First-principles data

| Crystal | Symmetry | Method | Result |
|---|---|---|---|
| K3Tm2ScSe6 | C2/m | r2SCAN+rVV10 | volume 27.0 Å³/atom |
| MgAgIn14 | P4/mmm, No. 123 | r2SCAN | states at the Fermi level 0.35 per eV per atom |
| Y5Ga4 | C2/m | r2SCAN | nearest neighbours (Ga–Ga) 2.60 Å; nearest neighbours (Y–Ga) 2.94 Å |
| Mg4ZnIn4 | I4/mmm, No. 139 | r2SCAN | absorption of a small sphere in water (400 to 700 nm) 4.3 μm²/μm³; absorption of a small sphere in water (700 to 1350 nm) 1.4 μm²/μm³ |
| CsNpSF2 | Cmcm, No. 63 | r2SCAN | volume 25.1 Å³/atom |
| Y5PTe5 | C2/m, No. 12 | r2SCAN+rVV10 | shear modulus 36.1 GPa; Young's modulus 89.5 GPa; Poisson ratio 0.24; density 5.62 g/cm³; hydrostatic bulk modulus 57.0 GPa; universal anisotropy index 1.1 |
| MgCoGe2O6 | P2_1/c, No. 14 | r2SCAN+U | largest spin moment within a sphere 2.61 μB; best other order less best altermagnet -3.2 meV per magnetic atom |
| CaAlIrO6 | P-31c, No. 163 | r2SCAN | mean Bader charge (Ca) 1.67 e; mean Bader charge (Al) 2.58 e; mean Bader charge (Ir) 2.42 e; mean Bader charge (O) -1.11 e |
| BaNiBiAs | P4/nmm | r2SCAN+rVV10 | mean Bader charge (Ba) 1.27 e; mean Bader charge (Ni) 0.01 e; mean Bader charge (Bi) -0.48 e; mean Bader charge (As) -0.80 e |
| scheelite-type LiYMo2O8 | I-4, No. 82 | r2SCAN | mean electron effective mass 3.00 m_e |
| LiBa2TcH6 | P-3m1, No. 164 | r2SCAN | r2SCAN gap without the coupling 1.70 eV |
| SrMnAs2 | P4/nmm, No. 129 | r2SCAN | volume 23.2 Å³/atom |
| CaLaCrVO6 | Pc | r2SCAN+U | largest spin moment within a sphere 2.32 μB; best other order less best altermagnet -8.3 meV per magnetic atom |
| C13H20BrNO2 | P-1, No. 2 | r2SCAN+rVV10 | energy above hull 165 meV/atom; cohesive energy 4.50 eV/atom; density 1.50 g/cm³ |
| Y3Pt2Si4 | C2/m, No. 12 | r2SCAN | states at the Fermi level 0.40 per eV per atom |
| Ni8Sn2Ge | Immm, No. 71 | r2SCAN | interband ε2 (3 eV) 7.8; interband ε2 (5 eV) 7.7 |